{"compound": "indium(I) sulfide", "space_group": "P21/m", "method": "r²SCAN", "density of states within about 0.4 eV of the Fermi level [states/eV per atom]": 0.209, "shear modulus (Hill average) [GPa]": 22.94, "Young's modulus (Hill average) [GPa]": 58.38, "Poisson's ratio (Hill average)": 0.272, "longitudinal speed of sound in a polycrystal [km/s]": 3.537, "transverse speed of sound in a polycrystal [km/s]": 1.979}
{"compound": "GdNi4As2", "space_group": "P42/mnm", "method": "GGA-PBEsol", "density of states within about 0.4 eV of the Fermi level [states/eV per atom]": 0.781, "spin polarisation near the Fermi level [%]": -4.43, "largest spin moment on one atom [μB]": 6.947}
{"compound": "ZrNiCuAl", "space_group": "F-43m", "system": "Pb_Al, 1 in 8", "method": "BLYP", "density of states within about 0.4 eV of the Fermi level [states/eV per atom]": 0.424}
{"compound": "luzonite Cu3AsS4", "system": "Na_As, 1 in 4", "method": "SCAN+rVV10", "density of states within about 0.4 eV of the Fermi level [states/eV per atom]": 0.488}
{"compound": "MnAl", "space_group": "Pm-3m", "system": "Ni substituting for Al, 1 in 16", "method": "HSE12s", "density of states within about 0.4 eV of the Fermi level [states/eV per atom]": 0.279, "spin polarisation near the Fermi level [%]": -44.02, "net spin moment of the cell [μB]": 58.7, "largest spin moment on one atom [μB]": 3.850}
{"compound": "nickel aluminate spinel", "method": "SCAN+rVV10", "remark": "doubtful: the cells may be in different spin or electronic states, so their differences needn't come from the stated change", "density of states within about 0.4 eV of the Fermi level [states/eV per atom]": 0.429, "largest spin moment on one atom [μB]": 1.656}
{"compound": "Ca3MgAg2Tl6Al3", "space_group": "F222", "method": "r²SCAN", "density of states within about 0.4 eV of the Fermi level [states/eV per atom]": 0.301}
{"compound": "Sb8Te3", "space_group": "R-3m", "system": "Nb_Sb (site 2 of 4), 12.5% Nb", "method": "MS2", "density of states within about 0.4 eV of the Fermi level [states/eV per atom]": 0.504}